According to HSE, a Si vacancy near the interface of HfO2/SiO2 on Si0.75Ge0.25(001) strained to Si (7.3 Å into the Si0.75Ge0.25 from interface 1, the upper (001) face of Si0.75Ge0.25 against SiO2, at a site bonded to 2 Ge + 2 Si, Fermi level at the VBM of Si0.75Ge0.25, against Si) (remark: one site in one model; a nearby site is lower; a lower state of another sort isn't counted; not converged with the cell's size; not checked against measurements) has an E$_{f}$ (q = +1) of 3.50 eV.